Simulation summary

Formula & Space group & Case & Functional & Remark & Result \\
\hline
the sublimation 1/2 Os2(C5HF6N2)2(CO)6(s) → OsC8F6HN2O3(g) (C5HF6N2 has SMILES FC(F)(F)c1cc(C(F)(F)F)[n-]n1) & - & molecular crystal, space group P-421m, 2 formula units per primitive cell & r²SCAN+rVV10//rev-vdW-DF2 & the same calculation in rev-vdW-DF2 missed its lab check on differences between like compounds & static energy of sublimation ΔE_sub, phonons and molecular vibrations excluded 327.7 kJ/mol; enthalpy of sublimation at 298 K 318.8 kJ/mol \\
amorphous In-Ga-Zn oxide (In:Ga:Zn = 2:1:1) & - & Zn atom (bonded to 5 O; 3.49 Å from the defect) at interstitial H (charge -1; as H on metal; nearest metals Zn at 1.7 Å, In at 1.9 Å, In at 2.6 Å, Zn at 2.7 Å and In at 3.0 Å) & HSE06 on r²SCAN geometries & such values missed their lab check; a learned potential made the glass; usually not the lowest form at this charge & ⁶⁷Zn C_Q -20.4 MHz \\
Cl-Si(100) surface (2×1, 1 Cl on each dimer atom) & - & etch step (*Si)2(*SiCl)SiCl + HF(g) → (*Si)2(*SiCl)SiF + HCl(g) (HF replacing Cl), in-plane cell area of 1.18 nm² & transition-state theory on HSE06-D3(BJ)//r²SCAN+rVV10 & r2SCAN+rVV10 missed its lab check on barriers & log10 of the elementary-step rate per free surface site in s⁻¹ from the gas at p = 1 Torr and T = 25 °C -14.5; log10 of the elementary-step rate per free surface site in s⁻¹ from the gas at p = 1 Torr and T = 250 °C -7.0; log10 of the elementary-step rate per free surface site in s⁻¹ from the gas at p = 1 Torr and T = 600 °C -2.9; decadic logarithm of the barrier-crossing rate constant in s⁻¹ from the adsorbed state at 25 °C -8.4 \\
CdS & P63mc, No. 186 & I2 stacking fault on (0001), stretched by 3% perpendicular to the plane, with the work term for that constant stress included & r2SCAN meta-GGA & - & normal displacement across the fault (positive for expansion) 0.01 Å; change in electron potential energy across the fault in the direction of the cation face -0.058 eV \\
bond scission of adsorbed SiF2CH3 that gives CH3* and SiF2* on the Si-terminated (110) surface of Mo3Si & - & - & harmonic transition-state theory on optB88-vdW//rev-vdW-DF2 & the same calculation in rev-vdW-DF2 missed its lab check on barriers & log10 of the rate constant of the forward reaction in s⁻¹ at 200 °C 3.9; log10 of the rate constant of the forward reaction in s⁻¹ at 300 °C 5.4; log10 of the rate constant of the forward reaction in s⁻¹ at 400 °C 6.4; log10 of the backward rate constant in site⁻¹ s⁻¹ at 300 °C and unit coverages 6.6 \\
amorphous GaZnO_x (Ga/Zn = 1/1) & - & Zn atom (bonded to 4 O at 1.89 to 2.05 Å) (the higher in coupling of 2 such), pristine, quenched model 1 & HSE06 on r²SCAN geometries & such values missed their lab check; a learned potential made the glass & ⁶⁷Zn C_Q 24.1 MHz \\
near-interface Si dangling bond with three O neighbours in SiO2/Si(001) (model 2) & - & 2.6 Å into the amorphous SiO2 from interface 1, total charge 0, reaction: Si• + NH3 → Si-NH2 + H & r2SCAN meta-GGA & one path at one site in one model; the released atom ends up bonded, not free; an end point may not be fully relaxed; a higher saddle may be missing; more than one step, with one saddle converged; not checked against measurements & transition-state energy relative to the isolated neutral dangling bond and gas-phase NH3 0.84 eV \\
amorphous SiO2 with 4.1 OH/nm² & - & reaction O-[C3H9Si]* + Mo(NMe2)4 → O-Mo(NMe2)3* + [C3H9Si]NMe2 (Mo(NMe2)4 = tetrakis(dimethylamido)molybdenum) at a full inhibitor layer of (dimethylamino)trimethylsilane (bound by SiMe3(NMe2) + H* → SiC3H9* + C2H7N; 2.8 per nm²), supercell area of 1.45 nm² & rev-vdW-DF2//r²SCAN+rVV10 & not checked against measurements; its electronic state is in doubt; one patch of a glass that a learned potential made; the slab has a lower form & reaction energy before product desorption, relative to the separated reactants 1.52 eV \\
amorphous InGaO_x (In/Ga = 2/1) & - & Ga atom (bonded to 4 O; 2.86 Å from the defect) at interstitial H (charge -1; as H on metal; nearest metals Ga at 1.5 Å, Ga at 2.6 Å, Ga at 2.9 Å, In at 2.9 Å and In at 3.3 Å) & r2SCAN meta-GGA & such values missed their lab check; a learned potential made the glass; usually not the lowest form at this charge; includes a lasting rearrangement of the glass; the sign means little, as η is near 1 & ⁷¹Ga QCC (C_Q) 14.1 MHz; quadrupole asymmetry parameter η 1 \\
native oxide of tungsten, modeled as amorphous WO3 with 4.1 OH per nm² & - & reaction O-H* + Hf(NMe2)4 → O-Hf(NMe2)3* + HNMe2 (Hf(NMe2)4 = tetrakis(dimethylamido)hafnium) at a full inhibitor layer of acetic acid (bound by AcOH + OH* → C2H3O2* + H2O; 3.4 per nm²), less one molecule per cell,, supercell area of 1.46 nm² & r²SCAN+rVV10 & not checked against measurements; may be too low, as electrons probably enter the slab's coarsely sampled conduction band; one patch of a glass that a learned potential made & reaction energy before product desorption, relative to the separated reactants -1.94 eV \\
Ru2Al3 & I4/mmm & off-center N on Ru's site & RPBE & not checked against measurements & formation energy relative to the most stable N site in the extreme Ru-rich limit, where a native defect has zero formation energy 1.90 eV; formation energy relative to the most stable N site in the extreme Al-rich limit, where a native defect has zero formation energy 0.00 eV; formation energy relative to the most stable N site, at the midpoint of the chemical potential range 0.86 eV \\
clean TiN(100) slab & - & surface Ti atom (bonded to 5 N, and to Cl of the adsorbate; 0.1 Å above the adsorbate-free surface's top heavy atom) beside adsorbed atomic Cl, adsorbed at an areal density of 0.86/nm² & RPBE ΔSCF on r²SCAN+rVV10 geometries & its lab check passed, but had no case like this; its calibration, in a metal, may not carry over & BE(Ti 2p3/2) relative to the Fermi edge with single-line experimental calibration 455.20 eV \\
corundum (Al2O3) & - & arsenic replacing oxygen (As_{O}), using elemental reference phases for the atomic chemical potentials & HSE06 hybrid DFT & an unsure finite-size correction; not checked against measurements & formation energy (charge +5, Fermi level at VBM) -3.70 eV \\
amorphous InZnO_x (In/Zn = 2/1) & - & O atom (bonded to 3 In; 2.72 Å from the defect) at an O vacancy holding one H (charge +1; as H on metal; the missing O was bonded to 3 In and 1 Zn; nearest metals Zn at 1.8 Å, In at 2.1 Å, In at 2.3 Å, In at 2.6 Å and In at 3.4 Å) & HSE06 on r²SCAN geometries & such values missed their lab check; a learned potential made the glass & electric quadrupole coupling constant C_Q of the O-17 nucleus -4.46 MHz \\
a-Ga2O3 & - & O atom (bonded to 3 Ga at 1.86 to 1.94 Å) (the 2nd highest in coupling of 3 such), pristine, quenched model 2 & LAK on r²SCAN geometries & such values missed their lab check; a learned potential made the glass & electric quadrupole coupling constant C_Q of the O-17 nucleus 5.40 MHz \\
Al(acac) adsorbed on Mo(110) & - & acac: acetylacetonate & rev-vdW-DF2 & - & length of the longest Al-O bond within the adsorbed species 1.87 Å; r(C–O) within the adsorbate 1.41 Å \\
Mg-doped tetragonal (P42/nmc) ZrO2 with Mg on 9.38% of cation sites and compensating vacancies on 4.69% of O sites & - & σ = 0, single SQS configuration, Zr29Mg3O61 & HSE06 on r²SCAN+rVV10 geometries & the same calculation in r2SCAN+rVV10 missed its lab check; a more distorted form of the stress-free polar phase is lower & energy relative to the polar orthorhombic Pca2_1 phase -35.6 meV per formula unit \\
interstitial Sc impurity in hydrogenated silicon carbonitride dielectric (amorphous SiCN:H, [H] = 39 at.%) & - & q = +1, cell-to-cell mean & r2SCAN meta-GGA & not checked against measurements; the glass is a bond-switching model; an electronic state is unsure & ΔE‡ for 10 Å migration from the lowest-energy site 4.05 eV \\
breaking of the In-O bond by aqueous F⁻ in indium silicate modeled as the cluster In(OH)2(H2O)-OSi(OH)3 & - & 3 additional explicit waters, etchant concentration 1 mol L⁻¹, via initial coordination of the entering ligand to the metal, not the lowest route located & r²SCAN-D4/SMD//B3LYP-D4 & this method missed its lab check; the metal has fewer neighbors than in many solids, so may react far more easily than its film; the metal may hold too few waters; ωB97M-V's barriers on metals are below measured ones; forms with a further bridge, which can be much lower, were left out & activation free energy at 25 °C (largest rise from the reactants or any earlier minimum) 22.3 kJ/mol \\
NiCp2 adsorbed on Si-terminated NiSi2(111) & - & - & rev-vdW-DF2 & this method missed its lab check & chemisorption or physisorption energy (negative if bound) -1.22 eV; energy of formation from Ni(s), CH4(g) and H2(g) 11.69 eV \\
zinc blende AlN with Si on 12.5% of the cation sites and compensating vacancies on 4.17% of the cation sites & - & stress-free, one quasi-random Al40Si6N48 cell & r²SCAN+rVV10 & - & Al effective coordination number 3.9; average first-shell bond length of Al 1.884 Å; Si effective coordination number 3.9; average first-shell bond length of Si 1.760 Å; N effective coordination number 3.8; average first-shell bond length of N 1.862 Å \\
the reaction SiH2I* → SiH2* + I* on Si-terminated tetragonal MoSi2(112) & - & - & rev-vdW-DF2 & - & length of the breaking Si-I bond in the transition state 2.84 Å; magnitude of the imaginary vibrational wavenumber at the saddle point, slab kept rigid 26 1/cm; transition-state net Bader charge of the adsorbate -0.21 e; ZPE(TS) − ZPE(reactant state) -0.02 eV \\
B-O bond-breaking step in the etching of borosilicate glass by aqueous F⁻ (cluster model B(OH)2-OSi(OH)3) & - & 3 added explicit waters, c(etchant) = 1 mol/L, along the associative path & r²SCAN-D4/SMD//B3LYP-D4 & this method missed its lab check; the change with temperature is unreliable & log10(k_Eyring/s⁻¹) per bond at 80 °C with 1 mol/L etchant 3.1 \\
gas-phase dissociative ionization e⁻ + C2HF3 → CF2=CH⁺ + F + 2 e⁻ & - & parent molecule: trifluoroethylene & ωB97M-V//ωB97X-D3(BJ) & a ground state's spin is unsure & Eth (thermochemical, 0 K) 15.29 eV \\